[TPSSh] chalcostibite CuSbS2 [Pnma, no. 62], under uniaxial strain of +3.6% in the [100] direction, other dimensions fixed: calculated minimum direct band gap = 1.444 eV; vs measured: unstrained CuSbS2 (Pnma): smallest direct gap = 1.6 eV (300 K, optical absorption)